Simulation summary

When Sr2ZrIrO6 (C2/m) (at 6 gigapascals) is calculated with MS-B86bl, the calculated band-gap energy is 0.00 eV.

We ran r2SCAN meta-GGA on Ni3AgCu2 (P3m1) and found that its density is 9.433 g/cm^3, its average nearest-neighbour interatomic distance is 2.480 Å, its lattice parameter a is 2.585 Å, its lattice constant c is 12.50 Å and its average nearest-neighbor distance at the 12-coordinate Ni site is 2.566 Å.

When MgZnSiAl2 (I4mm) is calculated with r2SCAN+SOC, the electronic density of states near the Fermi level (within about 0.2 eV) is 0.292 states/eV per atom.

We ran HSE06 hybrid DFT on PbO (P6_3mc) and found that its calculated band-gap energy is 2.32 eV. When PbO (phase not stated) is measured, the band gap is 2.8 eV.

We ran HSE06 hybrid DFT on Sc4AsTeSeS (P2/m) and found that its calculated band-gap energy is 0.00 eV.

We ran r2SCAN+rVV10 on ZrCrAs (Pnma) and found that its magnetic moment per atom is 0.00 Bohr magnetons per atom.

When Cs2CdTiO4 (I-4) is calculated with MACE-MPA-0 (machine-learned potential), the min. optical phonon freq. at Γ (imag. as negative) is 32.25 cm^-1.

We ran PBEsol+D3 on BaAgSbO4 (P-42c) and found that its calculated direct band gap is 1.429 eV.

When Ag (Im-3m) is calculated with HSE06 hybrid DFT, the electronic density of states near the Fermi level (within about 0.2 eV) is 0.242 states/eV per atom and the ⟨v_F⟩ is 16.17 10⁵ m/s.

When CoNiCu (P4/nmm) is calculated with DFT (PBEsol), the electronic density of states near the Fermi level (within about 0.2 eV) is 0.899 states/eV per atom, the spin polarization ratio near the Fermi energy is -61.95 % and the highest spin magnetic moment among all atomic sites is 1.639 μ_B.

When NbV2P (Cmcm) (biaxially strained by -3% in the (001) plane) is calculated with optPBE-vdW, the electronic density of states near the Fermi level (within about 0.2 eV) is 0.579 states/eV per atom.

We ran PET-OMat-S (machine-learned potential) on Mg6S2SeTe3 (P3m1) (remark: without LO-TO splitting) and found that its maximum zone-center phonon frequency (no LO-TO splitting) is 369 cm^-1.